When Mg2ZnHg3Se3Te3 in Cm is calculated with r2SCAN meta-GGA, the mean electron effective mass is 0.06 m_e.

We ran HLE16 on FrRbLuInI$_{6}$ in F$\bar{4}$3m and found that its mean electron effective mass is 0.54 m_e.

When MgCd3Zn2Se6 in P1 is calculated with r2SCAN meta-GGA, the mean electron effective mass is 0.13 m_e.

We ran r2SCAN meta-GGA on Mg$_{3}$BN$_{3}$ in P4/mmm and found that its mean electron effective mass is 0.30 m_e.

When KAlSbH in R3m is calculated with PBEsol+D4, the mean electron effective mass is 0.38 m_e.

We ran DFT (PBEsol) on AgHgPTe$_{4}$ in Pc (remark: doubtful: the gap is so narrow that the bands may be inverted) and found that its mean electron effective mass is 0.05 m_e.

We ran r2SCAN meta-GGA on CsCaBr$_{2}$Cl in Cmmm and found that its mean electron effective mass is 0.68 m_e.

When Tl$_{2}$TaSI$_{5}$ in I4mm is calculated with optB88-vdW, the mean electron effective mass is 0.75 m_e.

When Cd2Pb2STe3 in P3m1 is calculated with vdW-DF3-opt1 (remark: doubtful), the mean electron effective mass is 0.48 m_e.

When Sr$_{2}$AuAs in R$\bar{3}$m is calculated with r2SCAN meta-GGA, the mean electron effective mass is 0.24 m_e.

When CsLiZnSe2 in I-4m2 is calculated with HLE16, the mean electron effective mass is 0.34 m_e.

We ran r2SCAN meta-GGA on CaGeTeSe in P2/m and found that its mean electron effective mass is 0.24 m_e.

When MgCd$_{3}$S$_{2}$Te$_{2}$ in Pm is calculated with r2SCAN meta-GGA, the mean electron effective mass is 0.15 m_e.

When SnSi$_{2}$Ge$_{2}$O$_{9}$ in C2 is calculated with r2SCAN meta-GGA, the mean electron effective mass is 1.76 m_e.

We ran HISS on PbCd$_{3}$Se$_{2}$Te$_{2}$ in Cm and found that its mean electron effective mass is 0.24 m_e.

We ran r2SCAN meta-GGA on AgBF$_{4}$ in Cmcm and found that its mean electron effective mass is 0.64 m_e.

When KRbAl$_{2}$O$_{4}$ in I$\bar{4}$ is calculated with r2SCAN+D3(BJ), the mean electron effective mass is 0.41 m_e.

We ran HSEsol on CaCu$_{2}$Se$_{2}$ in P$\bar{3}$m1 and found that its mean electron effective mass is 0.15 m_e.

We ran DFT (PBEsol) on BeAg2SiTe4 in I-4, #82 and found that its mean electron effective mass is 0.25 m_e.

We ran r2SCAN meta-GGA on NbSbO$_{5}$ in P4/n and found that its mean electron effective mass is 0.54 m_e.

We ran r2SCAN meta-GGA on Sr3Ag2Mg2P4 in P-3m1 and found that its mean electron effective mass is 0.45 m_e.

We ran MGGAC on Mg$_{2}$Cd$_{4}$Se$_{5}$Te in P3m1 and found that its mean electron effective mass is 0.20 m_e.

When AlInGa2S4Se2 in P1 is calculated with r2SCAN+D3(BJ), the mean electron effective mass is 0.24 m_e.

We ran DFT (PBEsol) on SrCaBi2B2S8 in Cm and found that its mean electron effective mass is 0.36 m_e.